DFT (r2SCAN) gives Na5MoO4N (Cmcm, No. 63) a calculated minimum direct band gap of 3.07 eV.
DFT (r2SCAN) gives CaAg3Ga2 (Cmmm, No. 65) an atomic volume of 19 Å^3/atom.
hybrid DFT (HSE06) predicts that MgMo2O7 (magnesium dimolybdate) (P21, No. 4) has a calculated minimum direct band gap of 5.17 eV and a calculated energy gap including spin-orbit interaction of 5.12 eV.
DFT (r2SCAN) gives ZrTa4Nb5 (P4/mmm, No. 123) a Zr 4d projected DOS at the Fermi level (states/eV per Zr atom) of 1.33, a Ta 5d projected DOS at the Fermi level (states/eV per Ta atom) of 1.07 and a Nb 4d projected DOS at the Fermi level (states/eV per Nb atom) of 1.25.